First-principles data

La2Zr2O7 (C2/m) / r2SCAN+D3(BJ)-ATM / ε(0) 12; vs observed: La2Zr2O7 (Fd-3m): static permittivity = 25 (ceramic)
ScNbMoGa (P4mm) / PET-OMat-S (machine-learned potential) / lowest optical-branch frequency at the BZ center (negative for an imaginary mode) 125.5 cm-1
Li2ThGeSe3S (Pm) / revTPSS / harmonic mean of the directional hole effective masses 0.492 m₀
In2STe2 (Cm) / DFT (r2SCAN) / mean electronic dielectric constant ε<sub>∞</sub> 7.391 / orientationally averaged refractive index in the long-wavelength limit 2.719
ordered Zr<sub>0.5</sub>Ti<sub>0.5</sub>As (P6<sub>3</sub>mc) / DFT (r2SCAN) / density of states within about 0.2 eV of the Fermi energy 0.398 states/eV per atom
Mg2CdI6 (C2/m) / r2SCAN+D4 (remark: doubtful) / harmonic mean of the directional hole effective masses 0.773 m₀
stannic sulfide (P4<sub>2</sub>/nmc) / r2SCAN+D3(BJ) / mean atomic volume 26 Å3/atom
HfNbO4 (I-4m2), at 4 GPa / AM05 / density of states within about 0.2 eV of the Fermi energy 0.755 states/eV per atom
Zr<sub>3</sub>Se<sub>2</sub>S (R32) / GFN1-xTB (tight binding) / transverse sound velocity v<sub>t</sub> of the polycrystalline aggregate 2.287 km s⁻¹ / elastic Debye temperature θ<sub>D</sub> 272.9 K
ordered Ga<sub>0.4</sub>Al<sub>0.6</sub>N (R3m) / PET-OMat-S+D3(BJ) (machine-learned potential) / c<sub>44</sub> 103.4 GPa / VRH Poisson's ratio 0.241 / theoretical Vickers hardness (H<sub>v</sub>, empirical model) 17.92 GPa / polycrystalline P-wave velocity 8.855 km s⁻¹ / transverse sound velocity v<sub>t</sub> of the polycrystalline aggregate 5.169 km s⁻¹ / elastic Debye temperature θ<sub>D</sub> 770.8 K
NbMoN (P4/nmm) / MACE-MPA-0 (machine-learned potential) (remark: without LO-TO splitting) / highest Γ-point phonon frequency 455 cm-1
C3Si7 (R3m) / DFT-LDA (remark: doubtful: it includes the strain energy of another functional's geometry) / ΔE<sub>f</sub> 0.3 eV/atom